We ran HSE06 on S on N's site in Ta3N5 in Cmcm (on the 8f site with 3 Ta neighbours at a mean 2.01 Å) and found that its shortest S–Ta separation, defect charge +1 is 2.36 Å and its S displacement from the ideal lattice site, charge state +1 is 0.80 Å.